DFT results

Task: estimate the ωB97M-V//ωB97X-D3(BJ) result for gaseous Ge2 (name: digermanium) (remark: not checked against measurements).
Answer: first vertical ionization energy 7.57 eV, adiabatic ionization energy 7.55 eV, vertical electron affinity (VEA) 1.79 eV, AEA 1.82 eV and VDE of the anion 1.89 eV

Q: What does r²SCAN-D4//ωB97X-D3(BJ) give for gaseous HfCl3(NC4H8) (name: trichloro(pyrrolidino)hafnium) (remark: not checked against measurements)?
A: The first vertical ionization energy is 8.69 eV, the adiabatic ionization energy is 8.01 eV, the AEA is 0.60 eV and the VDE of the anion is 1.68 eV.

Task: estimate the CCSD(T)//ωB97X-D3(BJ) result for gaseous ICl2 (name: iodine dichloride) (remark: not checked against measurements).
Answer: first vertical ionization energy 9.93 eV, adiabatic ionization energy 8.87 eV, vertical electron affinity (VEA) 3.59 eV, AEA 4.47 eV and VDE of the anion 4.58 eV

Task: estimate the ωB97M-V//ωB97X-D3(BJ) result for gaseous PdI (name: palladium monoiodide) (remark: not checked against measurements; includes a large, rough spin-orbit shift).
Answer: first vertical ionization energy 8.66 eV and AEA 2.18 eV

Q: What does ωB97M-V//ωB97X-D3(BJ) give for gaseous SnMe3Ph (name: trimethyl(phenyl)tin) (remark: not checked against measurements)?
A: The first vertical ionization energy is 8.81 eV and the adiabatic ionization energy is 8.42 eV.

Q: What does ωB97M-V//ωB97X-D3(BJ) give for gaseous InHEt (name: ethylhydridoindium) (remark: not checked against measurements)?
A: The first vertical ionization energy is 7.04 eV, the adiabatic ionization energy is 6.12 eV, the vertical electron affinity (VEA) is 0.85 eV, the AEA is 1.29 eV and the VDE of the anion is 1.55 eV.

Q: What does CCSD(T)//ωB97X-D3(BJ) give for gaseous Ge(OH)(OiPr) (name: hydroxo(isopropoxo)germanium) (remark: not checked against measurements)?
A: The first vertical ionization energy is 9.88 eV, the adiabatic ionization energy is 9.22 eV, the AEA is 0.16 eV and the VDE of the anion is 0.37 eV.

Task: estimate the PBE0-D3(BJ)//ωB97X-D3(BJ) result for gaseous ZnH(NMe2) (name: (dimethylamido)hydridozinc) (remark: not checked against measurements).
Answer: first vertical ionization energy 7.61 eV and adiabatic ionization energy 7.42 eV

Task: estimate the PBE0-D3(BJ)//ωB97X-D3(BJ) result for gaseous Mo(C2H4)(CO)3 (name: tricarbonyl(ethylene)molybdenum) (remark: not checked against measurements).
Answer: first vertical ionization energy 7.84 eV, adiabatic ionization energy 7.61 eV, vertical electron affinity (VEA) 1.33 eV, AEA 1.61 eV and VDE of the anion 1.95 eV

Task: estimate the PBE0-D3(BJ)//ωB97X-D3(BJ) result for gaseous Cr(OH)2 (name: dihydroxochromium) (remark: not checked against measurements).
Answer: first vertical ionization energy 8.52 eV, adiabatic ionization energy 8.05 eV, vertical electron affinity (VEA) 0.32 eV, AEA 0.90 eV and VDE of the anion 1.33 eV

Task: estimate the B2GP-PLYP-D3(BJ)//ωB97X-D3(BJ) result for gaseous TiH3Cl (name: chlorotrihydridotitanium) (remark: not checked against measurements).
Answer: first vertical ionization energy 11.43 eV, adiabatic ionization energy (rearranged cation) 7.75 eV, vertical electron affinity (VEA) 1.48 eV, AEA 1.91 eV and VDE of the anion 2.18 eV

Q: What does CCSD(T)//ωB97X-D3(BJ) give for gaseous MgEt(NH2) (name: amido(ethyl)magnesium) (remark: not checked against measurements)?
A: The first vertical ionization energy is 8.65 eV, the adiabatic ionization energy is 8.10 eV, the AEA is 0.18 eV and the VDE of the anion is 0.63 eV.

Task: estimate the ωB97M-V//ωB97X-D3(BJ) result for gaseous RuH(CO)2 (name: dicarbonylhydridoruthenium) (remark: not checked against measurements).
Answer: first vertical ionization energy 8.12 eV, adiabatic ionization energy 7.34 eV, vertical electron affinity (VEA) 0.97 eV and VDE of the anion 2.05 eV

Q: What does PBE0-D3(BJ)//ωB97X-D3(BJ) give for gaseous Cu(NH2)(acac) (name: (acetylacetonato)(amido)copper) (remark: not checked against measurements)?
A: The first vertical ionization energy is 8.04 eV.

Task: estimate the r²SCAN-D4//ωB97X-D3(BJ) result for gaseous GaMeI (name: iodo(methyl)gallium) (remark: not checked against measurements).
Answer: first vertical ionization energy 7.75 eV, adiabatic ionization energy 6.80 eV and AEA 1.95 eV

Task: estimate the PBE0-D3(BJ)//ωB97X-D3(BJ) result for gaseous ZrCl2I (name: dichloroiodozirconium).
Answer: first vertical ionization energy 7.83 eV

Task: estimate the PBE0-D3(BJ)//ωB97X-D3(BJ) result for gaseous MoO2Cl (name: chlorodioxomolybdenum) (remark: not checked against measurements).
Answer: first vertical ionization energy 9.68 eV, adiabatic ionization energy 9.35 eV and vertical electron affinity (VEA) 2.08 eV

Q: What does r²SCAN-D4//ωB97X-D3(BJ) give for gaseous Rh(C5Me5) (name: (pentamethylcyclopentadienyl)rhodium) (remark: not checked against measurements)?
A: The first vertical ionization energy is 5.60 eV, the adiabatic ionization energy is 5.43 eV, the vertical electron affinity (VEA) is 0.73 eV, the AEA is 0.76 eV and the VDE of the anion is 0.79 eV.

Task: estimate the B2GP-PLYP-D3(BJ)//ωB97X-D3(BJ) result for gaseous TeO2Cl (name: chlorodioxotellurium) (remark: not checked against measurements).
Answer: first vertical ionization energy 10.88 eV, adiabatic ionization energy (rearranged cation) 9.23 eV, vertical electron affinity (VEA) 4.25 eV and VDE of the anion 4.73 eV

Q: What does r²SCAN-D4//ωB97X-D3(BJ) give for gaseous TiF(OH)2 (name: fluorodihydroxotitanium) (remark: not checked against measurements)?
A: The first vertical ionization energy is 7.99 eV, the adiabatic ionization energy is 7.69 eV, the vertical electron affinity (VEA) is 0.09 eV, the AEA is 0.35 eV and the VDE of the anion is 0.86 eV.

Q: What does B2GP-PLYP-D3(BJ)//ωB97X-D3(BJ) give for gaseous TiF4(CO) (name: carbonyltetrafluorotitanium) (remark: not checked against measurements)?
A: The first vertical ionization energy is 14.09 eV, the vertical electron affinity (VEA) is 0.54 eV, the AEA is 1.54 eV and the VDE of the anion is 2.42 eV.

Q: What does ωB97M-V//ωB97X-D3(BJ) give for gaseous Ru(allyl)Br(CO)2 (name: (allyl)bromodicarbonylruthenium) (remark: not checked against measurements)?
A: The first vertical ionization energy is 8.40 eV, the adiabatic ionization energy is 8.07 eV, the vertical electron affinity (VEA) is 1.39 eV, the AEA is 2.00 eV and the VDE of the anion is 2.52 eV.

Task: estimate the B2GP-PLYP-D3(BJ)//ωB97X-D3(BJ) result for gaseous VOBr (name: bromooxovanadium) (remark: not checked against measurements; spin-contaminated).
Answer: first vertical ionization energy 9.37 eV

Q: What does B2GP-PLYP-D3(BJ)//ωB97X-D3(BJ) give for gaseous ZnMe2(NH3) (name: amminedimethylzinc) (remark: not checked against measurements)?
A: The first vertical ionization energy is 8.55 eV and the adiabatic ionization energy is 7.66 eV.